r2SCAN shifted to the HSE06 gap predicts that Sc4Hf3O12 (P-1) has a long-wavelength index of refraction of 2.03, a high-frequency dielectric constant of 4.12, a refractive index at a wavelength of 589 nm of 2.06, a long-wavelength birefringence of 0.029, an optical anisotropy Δn (589 nm) of 0.031 and a V-number of 45. r2SCAN shifted to the HSE06 gap predicts that RaRhF6 (R-3m, No. 166) has a long-wavelength index of refraction of 1.71, a high-frequency dielectric constant of 2.92, a refractive index at a wavelength of 589 nm of 1.80, a long-wavelength birefringence of 0.068, an optical anisotropy Δn (589 nm) of 0.090 and a photon energy at which the direct absorption coefficient reaches 1 μm⁻¹ of 2.31 eV. r2SCAN+rVV10 shifted to the HSE06 gap gives C2H3N3OS (P-1) a long-wavelength index of refraction of 1.83, a high-frequency dielectric constant of 3.35, a refractive index at a wavelength of 589 nm of 1.87, a long-wavelength birefringence of 0.440, an optical anisotropy Δn (589 nm) of 0.480 and a V-number of 27. r2SCAN+rVV10 shifted to the HSE06 gap predicts that CsHgAsS3 (P21/c, No. 14) has a long-wavelength index of refraction of 2.31, a high-frequency dielectric constant of 5.33, a refractive index at a wavelength of 589 nm of 2.46, a long-wavelength birefringence of 0.193, an optical anisotropy Δn (589 nm) of 0.260 and a V-number of 9.7. r2SCAN shifted to the HSE06 gap + SOC gives AgBiGe2O6 (C2/c, No. 15) a long-wavelength index of refraction of 2.03, a high-frequency dielectric constant of 4.11, a refractive index at a wavelength of 589 nm of 2.10, a long-wavelength birefringence of 0.021, an optical anisotropy Δn (589 nm) of 0.027 and a V-number of 20. r2SCAN+rVV10 shifted to the HSE06 gap predicts that C12H6Cl2N4O5 (P-1) has a long-wavelength index of refraction of 1.90, a high-frequency dielectric constant of 3.60, a refractive index at a wavelength of 589 nm of 2.01, a long-wavelength birefringence of 0.595, an optical anisotropy Δn (589 nm) of 0.751 and a V-number of 8.1. r2SCAN+U+rVV10 shifted to the HSE06 gap gives KTl2MnBr6 (P-1, No. 2) a long-wavelength index of refraction of 2.27, a high-frequency dielectric constant of 5.15, a refractive index at a wavelength of 589 nm of 1.79, a long-wavelength birefringence of 0.503, an optical anisotropy Δn (589 nm) of 0.432 and a photon energy at which the direct absorption coefficient reaches 1 μm⁻¹ of 1.09 eV. r2SCAN+rVV10 shifted to the HSE06 gap gives CsYP2Se7 (C2, No. 5) a long-wavelength index of refraction of 2.38, a high-frequency dielectric constant of 5.67, a refractive index at a wavelength of 589 nm of 2.59, a long-wavelength birefringence of 0.075, an optical anisotropy Δn (589 nm) of 0.152 and a photon energy at which the direct absorption coefficient reaches 1 μm⁻¹ of 2.50 eV. When PbZrO3 (Pbam) is measured, the refractive index is 2.18 (at 589 nm, middle principal value) and the electronic permittivity is 4.8. r2SCAN shifted to the HSE06 gap gives antiferroelectric PbZrO3 a long-wavelength index of refraction of 2.32, a high-frequency dielectric constant of 5.39, a refractive index at a wavelength of 589 nm of 2.41, a long-wavelength birefringence of 0.033, an optical anisotropy Δn (589 nm) of 0.039 and a V-number of 22. r2SCAN+rVV10 shifted to the HSE06 gap gives In5AtBr4 (C2/m, No. 12) a long-wavelength index of refraction of 2.83, a high-frequency dielectric constant of 7.98, a refractive index at a wavelength of 589 nm of 3.49, a long-wavelength birefringence of 0.158, an optical anisotropy Δn (589 nm) of 0.410 and a photon energy at which the direct absorption coefficient reaches 1 μm⁻¹ of 1.37 eV. r2SCAN+rVV10 shifted to the HSE06 gap gives Rb2Hg3Te4 (Pbcn, No. 60) a long-wavelength index of refraction of 2.77, a high-frequency dielectric constant of 7.69, a refractive index at a wavelength of 589 nm of 3.46, a long-wavelength birefringence of 0.275, an optical anisotropy Δn (589 nm) of 0.404 and a photon energy at which the direct absorption coefficient reaches 1 μm⁻¹ of 1.95 eV. r2SCAN+rVV10 shifted to the HSE06 gap predicts that C13H20O4 (C2, No. 5) has a long-wavelength index of refraction of 1.57, a high-frequency dielectric constant of 2.45, a refractive index at a wavelength of 589 nm of 1.58, a long-wavelength birefringence of 0.016, an optical anisotropy Δn (589 nm) of 0.017 and a V-number of 68. r2SCAN shifted to the HSE06 gap + SOC gives KSrHgBi (F-43m, No. 216) a long-wavelength index of refraction of 4.80, a high-frequency dielectric constant of 23.0, a refractive index at a wavelength of 589 nm of 2.09, a photon energy at which the direct absorption coefficient reaches 1 μm⁻¹ of 0.56 eV, a theoretical absorption onset energy minus bandgap of 0.00 eV and a photon energy at which the direct absorption coefficient reaches 10 μm⁻¹ of 0.89 eV. r2SCAN+rVV10 shifted to the HSE06 gap gives ZrSe2IBr (P-1, No. 2) a long-wavelength index of refraction of 2.52, a high-frequency dielectric constant of 6.33, a refractive index at a wavelength of 589 nm of 2.87, a long-wavelength birefringence of 0.177, an optical anisotropy Δn (589 nm) of 0.241 and a photon energy at which the direct absorption coefficient reaches 1 μm⁻¹ of 2.07 eV. r2SCAN shifted to the HSE06 gap predicts that RbAgGeF6 (P312) has a long-wavelength index of refraction of 1.41, a high-frequency dielectric constant of 1.99, a refractive index at a wavelength of 589 nm of 1.42, a long-wavelength birefringence of 0.008, an optical anisotropy Δn (589 nm) of 0.009 and a V-number of 84. r2SCAN+rVV10 shifted to the HSE06 gap predicts that MgCd2ZnSe4 (I-4, No. 82) has a long-wavelength index of refraction of 2.37, a high-frequency dielectric constant of 5.62, a refractive index at a wavelength of 589 nm of 2.58, a long-wavelength birefringence of 0.016, an optical anisotropy Δn (589 nm) of 0.016 and a photon energy at which the direct absorption coefficient reaches 1 μm⁻¹ of 2.26 eV. r2SCAN shifted to the HSE06 gap predicts that Nd6N3S4Cl (Pnma, No. 62) has a long-wavelength index of refraction of 2.50, a high-frequency dielectric constant of 6.25, a refractive index at a wavelength of 589 nm of 2.74, a long-wavelength birefringence of 0.080, an optical anisotropy Δn (589 nm) of 0.080 and a photon energy at which the direct absorption coefficient reaches 1 μm⁻¹ of 2.03 eV. r2SCAN+rVV10 shifted to the HSE06 gap predicts that NaCa2AcS4 (P2/m, No. 10) has a long-wavelength index of refraction of 2.16, a high-frequency dielectric constant of 4.68, a refractive index at a wavelength of 589 nm of 2.26, a long-wavelength birefringence of 0.047, an optical anisotropy Δn (589 nm) of 0.052 and a photon energy at which the direct absorption coefficient reaches 1 μm⁻¹ of 3.58 eV. r2SCAN shifted to the HSE06 gap gives K2GaF5 (C2/m) a long-wavelength index of refraction of 1.42, a high-frequency dielectric constant of 2.03, a refractive index at a wavelength of 589 nm of 1.43, a long-wavelength birefringence of 0.008, an optical anisotropy Δn (589 nm) of 0.008 and a V-number of 110. r2SCAN shifted to the HSE06 gap predicts that BaCl2·H2O (Pnma) has a long-wavelength index of refraction of 1.69, a high-frequency dielectric constant of 2.84, a refractive index at a wavelength of 589 nm of 1.71, a long-wavelength birefringence of 0.003, an optical anisotropy Δn (589 nm) of 0.002 and a V-number of 48. r2SCAN shifted to the HSE06 gap + SOC gives CaPb4S5 (Immm) a long-wavelength index of refraction of 3.60, a high-frequency dielectric constant of 13.0, a refractive index at a wavelength of 589 nm of 4.27, a long-wavelength birefringence of 0.281, an optical anisotropy Δn (589 nm) of 0.503 and a photon energy at which the direct absorption coefficient reaches 1 μm⁻¹ of 0.89 eV. r2SCAN+rVV10 shifted to the HSE06 gap predicts that C12H10Br2N2Zn (P-1) has a long-wavelength index of refraction of 1.90, a high-frequency dielectric constant of 3.63, a refractive index at a wavelength of 589 nm of 2.02, a long-wavelength birefringence of 0.273, an optical anisotropy Δn (589 nm) of 0.372 and a V-number of 8.3. r2SCAN+U+rVV10 shifted to the HSE06 gap predicts that CaCr2F12 (P-1) has a long-wavelength index of refraction of 1.72, a high-frequency dielectric constant of 2.97, a refractive index at a wavelength of 589 nm of 1.78, a long-wavelength birefringence of 0.046, an optical anisotropy Δn (589 nm) of 0.048 and a V-number of 14. r2SCAN shifted to the HSE06 gap gives Ba2TiVS6 (P-3m1, No. 164) a long-wavelength index of refraction of 3.26, a high-frequency dielectric constant of 10.6, a refractive index at a wavelength of 589 nm of 2.70, a long-wavelength birefringence of 0.507, an optical anisotropy Δn (589 nm) of 0.282 and a photon energy at which the direct absorption coefficient reaches 1 μm⁻¹ of 1.16 eV. r2SCAN+rVV10 shifted to the HSE06 gap gives C2H16N4O18P2U2 (P-1, No. 2) a long-wavelength index of refraction of 1.67, a high-frequency dielectric constant of 2.79, a refractive index at a wavelength of 589 nm of 1.69, a long-wavelength birefringence of 0.032, an optical anisotropy Δn (589 nm) of 0.038 and a V-number of 42. r2SCAN shifted to the HSE06 gap predicts that Ba2CdPuO6 (P21/c, No. 14) has a long-wavelength index of refraction of 2.10, a high-frequency dielectric constant of 4.42, a refractive index at a wavelength of 589 nm of 2.17, a long-wavelength birefringence of 0.025, an optical anisotropy Δn (589 nm) of 0.034 and a photon energy at which the direct absorption coefficient reaches 1 μm⁻¹ of 2.83 eV. r2SCAN shifted to the HSE06 gap predicts that CuIn3P2S2 (P-4m2) has a long-wavelength index of refraction of 2.88, a high-frequency dielectric constant of 8.29, a refractive index at a wavelength of 589 nm of 3.11, a long-wavelength birefringence of 0.080, an optical anisotropy Δn (589 nm) of 0.014 and a photon energy at which the direct absorption coefficient reaches 1 μm⁻¹ of 1.06 eV. r2SCAN+rVV10 shifted to the HSE06 gap predicts that C10H16O (P21, No. 4) has a long-wavelength index of refraction of 1.61, a high-frequency dielectric constant of 2.59, a refractive index at a wavelength of 589 nm of 1.62, a long-wavelength birefringence of 0.026, an optical anisotropy Δn (589 nm) of 0.028 and a V-number of 67. r2SCAN shifted to the HSE06 gap + SOC gives Cs4Li2BiSb (P-6m2, No. 187) a long-wavelength index of refraction of 2.74, a high-frequency dielectric constant of 7.49, a refractive index at a wavelength of 589 nm of 2.81, a long-wavelength birefringence of 0.124, an optical anisotropy Δn (589 nm) of 0.311 and a photon energy at which the direct absorption coefficient reaches 1 μm⁻¹ of 1.07 eV. r2SCAN+U shifted to the HSE06 gap gives Li4Y3VO8 (C2, No. 5) a long-wavelength index of refraction of 1.85, a high-frequency dielectric constant of 3.41, a refractive index at a wavelength of 589 nm of 1.87, a long-wavelength birefringence of 0.018, an optical anisotropy Δn (589 nm) of 0.019 and a V-number of 44. r2SCAN+U shifted to the HSE06 gap gives MnTa2(P2O7)3 (P21/c, No. 14) a long-wavelength index of refraction of 1.71, a high-frequency dielectric constant of 2.93, a refractive index at a wavelength of 589 nm of 1.75, a long-wavelength birefringence of 0.036, an optical anisotropy Δn (589 nm) of 0.045 and a V-number of 20. r2SCAN shifted to the HSE06 gap predicts that RbTlPbO3 (P21/m, No. 11) has a long-wavelength index of refraction of 2.10, a high-frequency dielectric constant of 4.42, a refractive index at a wavelength of 589 nm of 2.25, a long-wavelength birefringence of 0.253, an optical anisotropy Δn (589 nm) of 0.291 and a photon energy at which the direct absorption coefficient reaches 1 μm⁻¹ of 2.58 eV.